First-principles data

Within HSE12s+SOC, AgLiO₂ [Pmna, #53] (fixed PdAgO₂ cell) is found to have a computed lowest direct bandgap of 2.385 eV.
AlI₄Li [I4̄, #82] was studied in HSE, where its computed lowest direct bandgap equals 4.960 eV.
Within HSE06@PBE, InAlN2 [P3m1] (+1.5% uniaxial strain along [0001]) is found to have a computed lowest direct bandgap of 1.914 eV. As measured, Al0.5In0.5N (alloy, wurtzite, P63mc) has an optical gap of 2.56 eV (film, sputtered on sapphire, degenerate n-type 10^20-10^21 cm-3, Burstein-Moss shifted).
ordered Mg₀.₂₅Zn₀.₇₅S₀.₅Te₀.₅ [Pm, #6] was studied in vdW-DF3-opt1, where its computed lowest direct bandgap equals 0.569 eV.